Computed values

1. beta-AgMgSb, Si$_\text{Sb}$, 1 in every 8 substituted: DFT (PBE) electronic DOS in a window of about ±0.4 eV centered on the Fermi energy 0.330 states/eV per atom
2. CoNi2Si6 in Immm, (100) surface, 7.6 Å film: DFT (PBEsol) WF 4.97 eV
3. La3TiO6 in P-62m: LAK electronic DOS in a window of about ±0.4 eV centered on the Fermi energy 0.392 states/eV per atom, DOS spin polarization near E$_F$ 56.93 %, largest local spin magnetic moment μ$_{spin}$ 0.555 Bohr magnetons
4. periclase (MgO), (001) surface plane, 16.8 Å thick: r2SCAN meta-GGA (remark: doubtful: it includes the strain energy of another functional's geometry) surface formation energy 1.12 J/m2 [experiment: surface energy = 1.2 J/m² ((001) face, extrapolated to 0 K)]
5. Ta$_5$NbSb$_2$ in P$\bar{4}$m2, tetragonal: LAK mean atomic volume 19.1 Å^3/atom
6. Ga3As2Sb in Imm2, (010) surface, 6.2 Å film: PW91 calculated band gap E$_g$ 0.00 eV
7. GeO$_2$, (100) slab, about 11 Å thick, with tellurium in place of the outermost oxygen: DFT (PBEsol) average distance from each atom to its closest neighbor 2.027 angstrom, thickness between the outermost atoms 14.66 angstrom, d$_{NN}$ between a substituted site and the rest of the film 3.774 angstrom
8. CsK$_3$ in P4/mmm, tetragonal, (110) surface plane, 11.3 Å thick: DFT (PBEsol) calculated band gap E$_g$ 0.00 eV
9. TiZrSnSiO$_8$ in P$\bar{1}$, triclinic: DFT (PBE) (remark: doubtful) electron effective mass m* 2.01 m_e
10. Ga in Cmce, (010) surface, 11.7 Å film: DFT (PBE) surface formation energy 0.80 J/m2 [experiment: Ga (Cmce): mean surface energy = 0.77 J/m² (293 K)]
11. MgLuIn$_3$Ga$_3$ in P$\bar{4}$m2, tetragonal: DFT (PBEsol) electronic DOS in a window of about ±0.4 eV centered on the Fermi energy 0.430 states/eV per atom
12. GaAlN$_2$ in P3m1, trigonal, V$_\text{Al}$ (q = 0), simulation box of 36 atoms: DFT (PBEsol) largest local spin magnetic moment μ$_{spin}$ 0.448 Bohr magnetons
13. In$_3$PAsSb in Cm, monoclinic: DFT (PBEsol) (remark: without LO-TO splitting) highest optical phonon frequency at Γ 303 cm⁻¹
14. Ga4AlSb5 in Imm2, (100) surface, 6.6 Å film: DFT (PBE) CBM depth below vacuum 4.53 eV
15. YRu$_2$Si$_2$ in I4/mmm, tetragonal, Ce$_\text{Y}$, 1 in every 5 substituted: r²SCAN+SOC (remark: doubtful: it includes the strain energy of another functional's geometry) substitutional energy 0.22 eV
16. Hf$_3$ZrN$_4$ in Pm$\bar{3}$m, cubic, S$_\text{N}$ (next to 4 Hf and 2 Zr), 1 in every 16 substituted: SCAN electronic DOS in a window of about ±0.4 eV centered on the Fermi energy 0.298 states/eV per atom
17. alpha-HgI2 in P42/nmc, sheet, 3 layers: PBE+D3(BJ) CBM depth below vacuum 4.67 eV
18. IrPd$_2$NiGe$_2$ in P$\bar{4}$m2, tetragonal: PET-OMat-S (machine-learned potential) lowest ω$_{opt}$(Γ) (< 0 if imaginary) 63.01 cm⁻¹
19. Cd$_2$ZnTe$_3$ in P3m1, trigonal, (11$\bar{2}$0) surface plane, 9.2 Å thick: DFT (PBE) surface formation energy 0.18 J/m2
20. Li2RhPtGa4 in R-3m, (10-10) surface, 3.8 Å film: AM05 electronic DOS in a window of about ±0.2 eV centered on the Fermi energy 0.552 states/eV per atom
21. CuIn$_2$O$_4$ in I4$_1$/amd, tetragonal: HSE03 largest local spin magnetic moment μ$_{spin}$ 0.668 Bohr magnetons
22. BiSbSeTe2 in Pm: DFT (PBE) m$_h$* (harmonic average over directions) 0.251 m_e
23. GeSb2Se4 in R3m: r²SCAN+rVV10 (remark: doubtful: it includes the strain energy of another functional's geometry) formation enthalpy -0.23 eV atom⁻¹
24. Al6PAs5 in Pm: PET-MAD-S 1.6 (machine-learned potential) G$_{VRH}$ 40.94 GPa, Young's modulus (Voigt–Reuss–Hill average) 102.7 GPa, maximum zone-centre phonon frequency ω$_{max}$ of the modelled cell 414.2 cm⁻¹, Poisson's ratio from the Hill-averaged bulk and shear moduli 0.254, Vickers hardness H$_V$ from an empirical formula 6.183 GPa, polycrystalline longitudinal sound velocity 5.967 km/s